Simulation summary

* Pb$_{2}$Sn$_{2}$Zn$_{2}$Ba$_{3}$ (#8): hybrid DFT (HSE06) calculated VBM–CBM gap 0.00 eV
* Sn$_{4}$InNi$_{2}$Au (#164), -1% biaxial strain parallel to (11$\bar{2}$0): hybrid DFT (HSE06) calculated VBM–CBM gap 0.00 eV
* Ba2Au6SiGe (P4mm), at 2 GPa: DFT-PBEsol (remark: doubtful: the k-mesh, or the interpolation on it, may be too coarse) DOS within ~0.2 eV of E$_{F}$ 0.435 states/eV per atom
* NbInS$_{3}$ (#11), -1% biaxial strain parallel to (100): HSE06+D3(BJ) calculated VBM–CBM gap 0.00 eV
* Bi$_{3}$SbSeTe$_{5}$ (#160), at 1 GPa: mTASK calculated direct gap E$_{g}$,dir 0.830 eV
* Ga$_{3}$NbSc$_{4}$ (#139): SG4 atomic volume 18.6 Å^3/atom
* AlHf$_{4}$CN$_{4}$ (#107), in the Hf$_{4}$CrCN$_{4}$ lattice: DFT-PBEsol DOS within ~0.2 eV of E$_{F}$ 0.215 states/eV per atom
* NbV4Rh (F-43m), +3% uniaxial strain along [001], other dimensions held: DFT-PBEsol DOS within ~0.2 eV of E$_{F}$ 1.302 states/eV per atom, strain energy E$_{s}$ 10.71 meV atom⁻¹, uniaxial stress (+ tensile, − compressive) 8.156 GPa
* helium (#225): mTASK conduction-band effective mass 1.04 m_e
* GaInSc$_{2}$N$_{4}$ (#46), at 2.5 GPa: hybrid DFT (HSE06) largest Ga–ligand distance in the first coordination shell 2.014 Å, volume change -1.561 %
* Bi2Te3 (P-3m1): HSE06+D3 calculated direct gap E$_{g}$,dir 1.100 eV, hole effective mass (harmonic mean over directions) 0.466 m_e; vs experiment: Bi2Te3 (R-3m): smallest direct gap 0.18 eV, hole mass 0.21 m_e (300 K)
* Li$_{2}$RbCsBr$_{4}$ (#44), sheared by +3.6% between the [100] and [010] axes: DFT (r2SCAN) (remark: doubtful) hole effective mass (harmonic mean over directions) 1.321 m_e
* Al$_{4}$Cr (#87), ISPIN = 1: hybrid DFT (HSE06) (remark: doubtful: it includes the strain energy of another functional's geometry) energy referenced to the state obtained from a ferromagnetic (FM) initial guess 195.9 meV per Cr atom
* InCsSe$_{3}$ (#9), in the CsAlSe$_{3}$ lattice: DFT (r2SCAN) calculated direct gap E$_{g}$,dir 1.981 eV
* carbon disulfide (#136), at 2 GPa: DD-r²SCANH calculated VBM–CBM gap 3.90 eV
* V$_{2}$Se$_{3}$SH$_{2}$ (#160): TASK conduction-band effective mass 0.93 m_e
* Co5PdGe3 (Amm2): MACE-MPA-0 (machine-learned potential) bulk modulus B$_{0}$ 167 GPa
* In$_{3}$P$_{2}$As (#139): DFT (r2SCAN) a 3.927 Å, lattice parameter c 16.74 Å, mass density 6.193 g/cm³, mean nearest-neighbor separation 2.743 Å
* Fe$_{2}$YGeP (#107), +2.4% uniaxial deformation along [110]: AM05 calculated VBM–CBM gap 0.00 eV
* ZnSnPb$_{2}$Te$_{4}$ (#123): SOGGA R(589 nm) 67.60 %, refractive index n (λ = 589 nm) 4.123, optical constant k at λ = 589 nm 4.965, refractive index n (λ = 193 nm) 1.228, optical constant k at λ = 193 nm 1.961
* Co5Mo3 (P4/mmm): SevenNet-l3i5 (machine-learned potential) (remark: not the ground state; doubtful: it relaxed to a cell whose proportions differ from the given one's by over 8%) bulk modulus B$_{0}$ 258 GPa
* MnUBa$_{2}$S$_{6}$ (#225), +1.5% uniaxial deformation along [110]: DFT (r2SCAN) highest spin magnetic moment among all atomic sites 4.171 μB, strain energy E$_{s}$ 1.211 meV atom⁻¹, uniaxial stress (+ tensile, − compressive) 1.048 GPa
* 2H-tungsten ditelluride, at 1 GPa: r²SCAN+rVV10 conduction-band effective mass 0.42 m_e
* AuLiH$_{2}$S$_{2}$ (#6): rev-vdW-DF2 atomic volume 16.2 Å^3/atom